[PBEsol on HSE06 geometries] 4H-SiC in P63mc, Cr on Si's site, 4H polytype, charge 0, spin 1, on the quasi-cubic site of Si, about C3v symmetry, nucleus: C with 3 Si at 1.88 Å and 1 Cr at 1.97 Å, 1.97 Å from the atom with the most spin: isotropic ¹³C hyperfine coupling a = -16.2 MHz, axial ¹³C hyperfine coupling b (A∥ = a + 2b) = -0.26 MHz, net spin on the atom (in its Voronoi cell) = -0.018 electrons